First-principles data

formula; space group; measured; method; remark; energy of formation [eV/atom]
Ga6SbBi5; Cm; -; rev-vdW-DF2; doubtful: it includes the strain energy of another functional's geometry; 0.02
Al5N4As; I-4; -; r²SCAN; -; -1.19
LiNbO3; Cmcm; LiNbO3 (hexagonal, R3c): formation enthalpy = -1365.2 kJ/mol (298 K); PBEsol; doubtful: it includes the strain energy of another functional's geometry; -2.50
InGa2Al3N6; P31m; -; r²SCAN+D3(BJ); -; -1.06
Cs2AuPI6; P4/mmm; -; MACE-MPA-0 (machine-learned potential); -; -0.78
MnFePd; Cm; -; PBE; -; 0.08
Cu2ScGaO4; P-3m1; -; LDA; -; -2.06
AgMnRhF6; P42nm; -; PBE+U; -; -2.09